Computed values

With r2SCAN meta-GGA, we obtain for MgNbIr2 in P4/mmm a 4d orbital population per Nb atom (occupied states) of 4.1, a normalized first moment of the occupied Nb 4d projected density of states about EF of -3.37 eV, a 5d orbital population per Ir atom (occupied states) of 8.1 and a normalized first moment of the occupied Ir 5d projected density of states about EF of -3.06 eV.

Calculations on Sc4RuRh2Sn in R-3m with r2SCAN meta-GGA yield a 3d orbital population per Sc atom (occupied states) of 1.8, a normalized first moment of the occupied Sc 3d projected density of states about EF of -2.31 eV, a 4d orbital population per Ru atom (occupied states) of 7.6, a normalized first moment of the occupied Ru 4d projected density of states about EF of -2.20 eV, a 4d orbital population per Rh atom (occupied states) of 8.4 and a normalized first moment of the occupied Rh 4d projected density of states about EF of -2.69 eV.